| Formula | System | Functional | Remark | Binding energy offset of the aluminum 2p3/2 photoemission peak from the substrate's own peak [eV] |
|---|---|---|---|---|
| hydroxylated α-Al2O3(0001), with 15.3 bridging OH per nm² | Al atom (in CH3Al; bonded to C, and to 3 O of the surface) of the adsorbed product of the step O-H* + O-AlMe2* → (O)2AlMe* + CH4 (earlier: AlMe3 monomer binds at O-H and loses Me as CH4), coverage 0.73 per nm² | PBEsol ΔSCF on r2SCAN+rVV10 geometries | its lab check passed, but had no case like this; the product may have lower forms | -0.15 |